DFT results

r2SCAN+rVV10 with HSE06 band edges run on cubic GaAs(110) with an orthorhombic LaRhO3(001) overlayer finished: VBO (film − the substrate) = -0.89 eV, CBO (film − the substrate) = -0.05 eV